Simulation summary

YScNiCu in Amm2 was studied in r2SCAN, where its EFG tensor eigenvalue Vzz for Ni equals -4.65 ×10²¹ V/m², its Ni-site field-gradient asymmetry parameter equals 0.73, its absolute value of the nuclear quadrupole coupling constant of nickel equals 18.2 MHz, its highest Ni NQR frequency equals 9.87 MHz, its EFG tensor eigenvalue Vzz for Cu equals -4.71 ×10²¹ V/m² and its Cu-site field-gradient asymmetry parameter equals 0.98. Within r2SCAN+SOC, C9H14N2O2 in P21 is found to have a valence-band spin-splitting energy of 2 meV and a CB spin splitting of 1 meV. Pt6ZnSn in P4/mmm was studied in r2SCAN, where its bulk elastic modulus equals 228 GPa. Within r2SCAN+U, NiGeF4 in Pmn21 is found to have an in-plane effective electron mass m*e,∥ of 3.8 m_e, a conduction-band density-of-states effective mass of 7.4 m_e, an effective density of states at the conduction band edge at 300 K of 5e+20 cm^-3, an energy separation to the next conduction band of the same spin of 0.00 eV, a hole effective mass mh* of 6.0 m_e and an effective mass of holes within the layers of 5.0 m_e. Within r2SCAN, Cr2RhPt in I-4m2 is found to have a magnetic moment per atom of 0.00 Bohr magnetons per atom. Within r2SCAN, V5MoAl2 in P-4m2 is found to have a rigidity modulus of 61.1 GPa, an E of 165 GPa, a Poisson's ratio of 0.35, a calculated density of 6.02 g/cc, a bulk modulus (K) of 178 GPa and a universal elastic anisotropy index of 0.75. Within r2SCAN, VFe4Ir in C2/m is found to have a rigidity modulus of 102 GPa, an E of 259 GPa, a Poisson's ratio of 0.27, a calculated density of 10.3 g/cc, a bulk modulus (K) of 187 GPa and a universal elastic anisotropy index of 0.56. SrRuRh2Ga4 in R-3m was studied in r2SCAN, where its Bader partial charge averaged over Sr sites equals 1.38 e, its Bader partial charge averaged over Ru sites equals -0.58 e, its Bader partial charge averaged over Rh sites equals -0.92 e and its Bader partial charge averaged over Ga sites equals 0.26 e.